FeCoPtNi (space group R3m) was studied in PBE, where its mean density of states in a window of roughly ±0.4 eV centred on E<sub>F</sub> equals 1.108 states/eV per atom, its spin polarization near E<sub>F</sub> equals -66.23 % and its maximum local spin moment equals 2.764 μB.
Within PBEsol, a neutral In-on-Li antisite (In<sub>Li</sub>) in InLiO (space group #123) (24-atom host supercell) is found to have a mean density of states in a window of roughly ±0.4 eV centred on E<sub>F</sub> of 0.153 states/eV per atom.
A sheet of MoTeSe was studied in revPBE, where its mean density of states in a window of roughly ±0.4 eV centred on E<sub>F</sub> equals 0.267 states/eV per atom.
HfTa<sub>2</sub>C<sub>3</sub> (space group #164) was studied in PBEsol, where its mean density of states in a window of roughly ±0.4 eV centred on E<sub>F</sub> equals 0.265 states/eV per atom.
Within rev-vdW-DF2, a neutral C interstitial defect (C<sub>i</sub>) in ordered W<sub>0.5</sub>Mo<sub>0.5</sub>N (space group #156) (36-atom host supercell) is found to have a mean density of states in a window of roughly ±0.4 eV centred on E<sub>F</sub> of 0.495 states/eV per atom.
A neutral S vacancy (site 3 of 6) in TiSnTaS6 (space group P3m1) (36-atom cell) was studied in PBE+D3(BJ), where its mean density of states in a window of roughly ±0.4 eV centred on E<sub>F</sub> equals 0.276 states/eV per atom.
As replacing Te (As<sub>Te</sub>) in ordered HfS<sub>0.5</sub>SeTe<sub>0.5</sub> (space group #156) (1 out of 4) was studied in r2SCAN+D3(BJ) (remark: doubtful: the average over energy may be far from the value at the Fermi level itself, and can even change the other way), where its mean density of states in a window of roughly ±0.4 eV centred on E<sub>F</sub> equals 0.130 states/eV per atom.
MoGeSi (space group #107) was studied in optB88-vdW, where its mean density of states in a window of roughly ±0.4 eV centred on E<sub>F</sub> equals 0.186 states/eV per atom.
Within r²SCAN, Sn replacing Sb (Sn<sub>Sb</sub>) in Ba<sub>2</sub>SrPt<sub>3</sub>Sb<sub>3</sub> (space group #155) (1 out of 12) is found to have a mean density of states in a window of roughly ±0.4 eV centred on E<sub>F</sub> of 0.519 states/eV per atom.
Within PBEsol, Ga replacing Ge (Ga<sub>Ge</sub>) (site 4 of 6) in SnGe<sub>6</sub>Pb (space group #156) (1 out of 24) is found to have a mean density of states in a window of roughly ±0.4 eV centred on E<sub>F</sub> of 0.108 states/eV per atom.
NaAu2 (space group I41/amd) (under -0.5% of biaxial strain in the (001) plane) was studied in revPBE, where its mean density of states in a window of roughly ±0.4 eV centred on E<sub>F</sub> equals 0.270 states/eV per atom.
A neutral vacant Be site (Va<sub>Be</sub>) in BeGeCTe (space group #24) (biaxially strained by +3% in the (010) plane (ordered-cell indices), supercell of 32 atoms) was studied in LDA (remark: doubtful: the average over energy may be far from the value at the Fermi level itself, and can even change the other way), where its mean density of states in a window of roughly ±0.4 eV centred on E<sub>F</sub> equals 0.241 states/eV per atom.
Within PBE, Si6Ge5Sn (space group P3m1) is found to have a mean density of states in a window of roughly ±0.4 eV centred on E<sub>F</sub> of 0.076 states/eV per atom.
Within PBE, O replacing N (O<sub>N</sub>) (site 3 of 4) in Hf<sub>5</sub>Zr<sub>2</sub>N<sub>7</sub> (space group #12) (7.14% O substitution) is found to have a mean density of states in a window of roughly ±0.4 eV centred on E<sub>F</sub> of 0.320 states/eV per atom.
Hg replacing Al (Hg<sub>Al</sub>) (site 2 of 3) in TaAl<sub>5</sub> (space group #182) (10% Hg substitution) was studied in PBE, where its mean density of states in a window of roughly ±0.4 eV centred on E<sub>F</sub> equals 0.503 states/eV per atom.
A neutral vacant W site (Va<sub>W</sub>) in ordered W<sub>0.25</sub>Mo<sub>0.75</sub>N (space group #164) (32-atom host supercell) was studied in PBE, where its mean density of states in a window of roughly ±0.4 eV centred on E<sub>F</sub> equals 0.397 states/eV per atom.
Within PBE, Ga replacing Ge (Ga<sub>Ge</sub>) (3-fold site) in GeSiCSn (space group #160) (1 out of 8) is found to have a mean density of states in a window of roughly ±0.4 eV centred on E<sub>F</sub> of 0.239 states/eV per atom.
Within revTPSS, TaVN<sub>2</sub> (space group #174) is found to have a mean density of states in a window of roughly ±0.4 eV centred on E<sub>F</sub> of 0.231 states/eV per atom.
Within r²SCAN, In (space group I4/mmm) is found to have a mean density of states in a window of roughly ±0.4 eV centred on E<sub>F</sub> of 0.413 states/eV per atom.
A neutral O interstitial in rutile CrO2 (space group P42/mnm) (24-atom cell) was studied in PBEsol, where its mean density of states in a window of roughly ±0.4 eV centred on E<sub>F</sub> equals 0.334 states/eV per atom, its spin polarization near E<sub>F</sub> equals 95.80 %, its total magnetic moment per cell equals 16 μB and its maximum local spin moment equals 1.751 μB.
W replacing Ti (W<sub>Ti</sub>) in ordered Zr<sub>0.5</sub>Ti<sub>0.5</sub>Si<sub>2</sub> (space group #22) (16.7% W substitution) was studied in PBEsol, where its mean density of states in a window of roughly ±0.4 eV centred on E<sub>F</sub> equals 0.318 states/eV per atom.
Within r²SCAN, Pd<sub>4</sub>Au<sub>3</sub>Ag<sub>2</sub>In<sub>3</sub> (space group #44) is found to have a mean density of states in a window of roughly ±0.4 eV centred on E<sub>F</sub> of 0.323 states/eV per atom.
Within PBEsol, a neutral Si-on-Nb antisite (Si<sub>Nb</sub>) in NbTi<sub>3</sub>Si<sub>4</sub> (space group #47) (32-atom host supercell) is found to have a mean density of states in a window of roughly ±0.4 eV centred on E<sub>F</sub> of 0.572 states/eV per atom.
Zr substituting for Ta in TaNbW2 (space group P2/m) (12.5% Zr) was studied in AM05, where its mean density of states in a window of roughly ±0.4 eV centred on E<sub>F</sub> equals 0.691 states/eV per atom.
A neutral Ni interstitial in NiMoP2 (space group P63/mmc) (32-atom cell) was studied in r²SCAN, where its mean density of states in a window of roughly ±0.4 eV centred on E<sub>F</sub> equals 0.304 states/eV per atom.
A neutral vacant S site (Va<sub>S</sub>) (4-fold site) in a sheet of NiGa<sub>2</sub>S<sub>4</sub> (28-atom host supercell) was studied in PBEsol, where its mean density of states in a window of roughly ±0.4 eV centred on E<sub>F</sub> equals 0.367 states/eV per atom, its spin polarization near E<sub>F</sub> equals -14.04 %, its total magnetic moment per cell equals 2.633 μB and its maximum local spin moment equals 0.942 μB.
CSi3 (space group R3m) was studied in LDA (remark: doubtful), where its mean density of states in a window of roughly ±0.4 eV centred on E<sub>F</sub> equals 0.205 states/eV per atom.
Within r²SCAN, Zn replacing Ga (Zn<sub>Ga</sub>) in PtHg<sub>2</sub>GaPb<sub>2</sub> (space group #166) (1 out of 4) is found to have a mean density of states in a window of roughly ±0.4 eV centred on E<sub>F</sub> of 0.352 states/eV per atom.
Within LAK, PbSiGe<sub>2</sub> (space group #156) (remark: doubtful) is found to have a mean density of states in a window of roughly ±0.4 eV centred on E<sub>F</sub> of 0.095 states/eV per atom.
Within r²SCAN, a neutral vacant Ti site (Va<sub>Ti</sub>) in ordered Hf<sub>0.25</sub>Zr<sub>0.5</sub>Ti<sub>0.25</sub>Si (space group #6) (32-atom host supercell) is found to have a mean density of states in a window of roughly ±0.4 eV centred on E<sub>F</sub> of 0.377 states/eV per atom.
Within PBEsol, Pb replacing Mo (Pb<sub>Mo</sub>) in β-MoGe<sub>2</sub> (doped at 1 in 9, biaxially strained by +1% in the (001) plane) is found to have a mean density of states in a window of roughly ±0.4 eV centred on E<sub>F</sub> of 0.326 states/eV per atom.
Within PW91, Ni<sub>4</sub>FeRu<sub>3</sub> (space group #166) is found to have a mean density of states in a window of roughly ±0.4 eV centred on E<sub>F</sub> of 1.413 states/eV per atom, a spin polarization near E<sub>F</sub> of -13.82 % and a maximum local spin moment of 2.740 μB.